Simulation summary

1. titanium (No. 194), Ar–vacancy complex, Ar next to 12 Ti: DFT-r2SCAN nearest Ar–Ti separation 2.68 Å, Ar offset from the closest perfect-lattice Ti position (a vacancy) 0.45 Å